Calculated properties

NpIr5P2 (space group Immm), 237Np Mössbauer spectrum / r2SCAN meta-GGA / isomer shift (IS) at the Np site relative to NpAl2: 2 mm/s
CsNpF8 (space group P4/nmm), 237Np Mössbauer spectrum / r2SCAN meta-GGA / isomer shift (IS) at the Np site relative to NpAl2: -79 mm/s / Np quadrupole interaction eQV_zz: 133.06 mm/s / principal component of the electric field gradient at the neptunium site: 68.0 ×10²¹ V/m² / Np-site field-gradient asymmetry parameter: 0.00